Calculated properties

At the rev-vdW-DF2 level, Ti(CH<sub>3</sub>NCH<sub>2</sub>)(N(CH<sub>3</sub>)<sub>2</sub>)3 on the Si/Ti-terminated Ti<sub>5</sub>Si<sub>3</sub>(0001) surface (remark: the program warned about an electronic state; some starts fell apart, so it may be short-lived) shows a longest C-N bond length in the adsorbate of 1.48 Å.
According to rev-vdW-DF2, Ni(dmap)2 adsorbed on Al/Ni-terminated NiAl(110) precovered with 21.9 Ni per nm² (1.64 nm² cell, dmap: 1-dimethylamino-2-propoxide) has a longest C-N bond length in the adsorbate of 1.48 Å.
At the rev-vdW-DF2 level, the Al(N,N'-dimethylacetamidinate)(C<sub>2</sub>H<sub>5</sub>) fragment on Al/Ru-terminated RuAl(110) (Me-amd: N,N'-dimethylacetamidinate) shows a longest C-N bond length in the adsorbate of 1.47 Å.